Computed values

gas-phase reaction [AlMe2(NEt2)]2 → 2 AlMe2(NEt2) by a collision-limit estimate on CCSD(T)//PBE0-D3(BJ) (remark: not checked against measurements) -> upper limit of log10 k∞ (k∞ in s⁻¹) at 200 °C -3.2, upper limit of log10 k∞ (k∞ in s⁻¹) at 300 °C 0.9, upper limit of log10 k∞ (k∞ in s⁻¹) at 400 °C 3.8
α-cristobalite SiO2(101) with 4.9 F per nm², etch step (*O)SiF3 + CF2(g) → SiF3-CF2-*O (CF2 inserting into the Si-O back bond; once the site has reacted with 2 HF), 1.63 nm² cell by HSE06-D3(BJ)//r2SCAN+rVV10 with a CCSD(T) cluster correction (remark: not checked against measurements) -> adsorption energy E_ads before reaction (negative = exothermic) -0.43 eV, E_rxn (product minus isolated reactants) -0.63 eV
In2O3 (amorphous), O atom (neighbours In at 2.09 Å (which has 4 O), In at 2.19 Å (5 O), In at 2.37 Å (6 O), In at 2.46 Å (6 O); 2.35 Å from the defect) at an O vacancy (charge +1; the missing O was bonded to 4 In; nearest metals In at 2.0 Å, In at 2.2 Å, In at 2.3 Å, In at 2.7 Å and In at 3.4 Å) by DFT (r2SCAN) (remark: a learned potential made the glass; it may ionize in a larger cell; this form is never the stable one in HSE06) -> s-like net spin within the atom's PAW radius 0.004 electrons, on-site p spin magnetisation within the PAW radius 0.044 electrons
the Σ11 (332)[1-10] symmetric tilt grain boundary in fcc Cu by DFT (r2SCAN) -> nearest-neighbor Cu-Cu distance (shortest) 2.35 Å
the reaction CHCHCHCHC(CH)O* + O* → CHCHCHCHC(C)O* + OH* on Ir(211) by r2SCAN+rVV10//rev-vdW-DF2 (remark: not checked against measurements) -> reaction energy at infinite separation of the adsorbed species 0.16 eV
the reaction BHF2* → BF2* + H* on Ru(0001) by harmonic transition-state theory on r2SCAN+rVV10//rev-vdW-DF2 (remark: the same calculation in rev-vdW-DF2 missed its lab check on barriers) -> log10 of the reverse rate constant in s⁻¹ at 300 °C, per site at unit coverages 12.0, log10 of the reactive uptake coefficient per gas-surface collision at T = 300 °C 0.0
YAl3N4 [Cm], Mo substitutional on Y, ordered alloy by r2SCAN with HSE06 band edges -> highest stable charge state 3 e, lowest stable charge state q 0.00 e
freestanding (111)-oriented Hf0.5Zr0.5O2 thin film 5 cation layers thick, cut from the ferroelectric orthorhombic Pca2_1 phase, polarization along c, alternating Hf and Zr planes, 1 Cl⁻ adsorbed on the positive surface and as many H⁺ on the negative surface per 45 Å² cell by r2SCAN+rVV10 (remark: not checked against measurements) -> CN_eff (cation layer 1 from the polarization's positive face) 6.0, CN_eff (cation layer 2 from the polarization's positive face) 6.7, CN_eff (cation layer 3 from the polarization's positive face) 6.8, CN_eff (cation layer 4 from the polarization's positive face) 6.8, CN_eff (cation layer 5 from the polarization's positive face) 5.9
amorphous InGaZnO4 quenched at 3 K/ps, O atom (bonded to 2 In, 1 Ga and 1 Zn; 3.27 Å from the defect) at an O vacancy holding one H (charge -1; as H on metal; the missing O was bonded to 1 Ga and 3 Zn; nearest metals Zn at 2.0 Å, Ga at 2.0 Å, In at 2.1 Å, Zn at 2.8 Å and Ga at 2.9 Å) by DFT (r2SCAN) (remark: such values missed their lab check; a learned potential made the glass; metals trap two of the electrons, and in HSE06 such forms are almost never as stable as charge +1) -> ¹⁷O NMR quadrupolar coupling parameter C_Q 3.74 MHz, quadrupolar asymmetry parameter ηQ 0.69
monoclinic HfO2 [P21/c], Ti on Hf's site, neutral, 1e20 defects/cm³, averaged over directions by HSE06 (partly with r2SCAN force constants) + T-matrix and Boltzmann transport (remark: the same calculation in r2SCAN missed its lab check; the host's anharmonic force constants fit less well than usual) -> phonon thermal conductivity at 300 K with the defect's mass mismatch but unchanged force constants 12.3 W/m·K, LTC at 300 K with the defect modelled solely by changes in interatomic force constants 11.6 W/m·K
an isolated pair of neutral O and Ba atoms, lowest electronic state found, head-on collision, by centre-of-mass energy by scalar-relativistic PBE0 (remark: not checked against measurements) -> apsis of the collision at 1 eV 1.427 Å, apsis of the collision at 3 eV 1.384 Å, apsis of the collision at 10 eV 1.281 Å, apsis of the collision at 30 eV 1.131 Å, apsis of the collision at 100 eV 0.923 Å, apsis of the collision at 300 eV 0.702 Å
*Mo(NH)(OH)Cl2 → *Mo(OH)Cl2 + *NH on β-Mo2N(001) (Mo/N-terminated) by rev-vdW-DF2 (remark: this method puts whole depositions too far uphill; the program warned about an electronic state) -> reaction energy at infinite separation of the adsorbed species 0.42 eV
Ta5N6 [P63/mcm], r2SCAN structure by PBEsol + Boltzmann transport with a constant relaxation time (remark: the same calculation in r2SCAN missed its lab check on Hall coefficients for a constant mean free path; a component's sign depends on the scattering that is assumed) -> ordinary Hall coefficient for B ∥ a and ωcτ ≪ 1 at 295 K (RH < 0 for electrons) -8.09 ×10⁻¹⁰ m³/C, low-field ordinary Hall coefficient RH at 295 K for B ∥ c -3.77 ×10⁻¹⁰ m³/C, direction-averaged initial slope dρ_H/dB of the ordinary Hall resistivity at 295 K (negative if electron-like) -6.65 ×10⁻¹⁰ m³/C
near-interface V_O, SiO2 on the polar faces of GaN, 1.2 Å into amorphous SiO2 from interface 1 (Ga face, (0001), of GaN), site bonded to 1 Ga + 1 Si by hybrid DFT (HSE06) (remark: one site in one model; this method missed its lab check; includes rebonding) -> 1D configuration coordinate offset ΔQ, charge states +2/0 15.0 amu^½ Å
polar orthorhombic Hf0.5Zr0.5O2 whose cation sites are 12.5% La and 6.25% Ge, with 3.12% of the O sites vacant to compensate, σ = 0, Hf13Zr13La4Ge2O62 SQS (one configuration), lowest path found for P reversal of 32 f.u., no constraint on the path by DFT (PBEsol) (remark: not checked against measurements) -> polarization switching barrier 89.3 meV per formula unit
wet-etch step in which aqueous HF2⁻ and NH4⁺ together break the Si-O bond of the SiO2 model SiF3-OSi(OH)3, 3 extra explicit H2O, [preassociated etchant] = 1 M, associative mechanism by ωB97M-V/C-PCM//B3LYP-D4 (remark: this method missed its lab check) -> Gibbs energy of activation at 25 °C taken as the largest increase from the reactants or any preceding minimum 24.3 kJ/mol, log10 of the per-bond transition state theory rate in s⁻¹ at 25 °C with 1 M preformed etchant complex 8.5